| Crystal | Symmetry | System | Theory | E_vac − EF [eV] |
|---|---|---|---|---|
| Th₅Tc₃(112̄2) surface | P6₃/mcm | - | GGA-PBEsol | 3.23 |
| Sr₂Pd₂Sb(311̄) surface | C2/c | - | r²SCAN | 3.17 |
| Ta4MoC4 | I4/m | (001) surface | r²SCAN | 3.72 |
| Nd₃CuGe₂(102) surface | Pnma | - | r²SCAN | 2.88 |
| BaCaSb₄(010) surface | Pm | - | r2SCAN+rVV10 | 4.07 |
| Nb₂Pt(201) surface | P4₂/mnm | - | r²SCAN | 3.93 |
| CeZrIn₆(112) surface | P4/mmm | - | r2SCAN+rVV10 | 4.01 |
| Ni3Pt4Zn | I4/mmm | (116) surface | r²SCAN | 4.88 |
| alpha-tantalum hemicarbide(011̄3) surface | - | - | r²SCAN | 4.07 |
| Ag₂P₃O₉(202̄1) surface | P6₃/mcm | - | r²SCAN | 7.36 |
| TiW₃(210) surface | Fm3̄m | - | r²SCAN | 4.17 |
| Ti2Si | I4/mcm | (211) surface | DFT-LDA | 4.43 |